Formula, Space group, System, Functional, "Width of the defect's emission band at half its height, at 300 K [eV]", Defect's Huang-Rhys factor
ScSb3Te6, "R-3m, no. 166", C_Te, "the study of a defect (r2SCAN+rVV10, along one configuration coordinate)", 0.20, 6.0